First-principles data

m-hafnium dioxide, (Ba_Hf + Ti_Hf) complex, charge -3, spin 1/2, about C1 symmetry, nucleus: Ba with 8 O at 2.39 to 3.37 Å, part of the defect, 3.64 Å from the atom with the most spin / PBEsol on HSE06 geometries / quadrupole coupling eQVzz/h of ¹³⁷Ba: 96.8 MHz / net spin on the atom (in its Voronoi cell): 0.000 electrons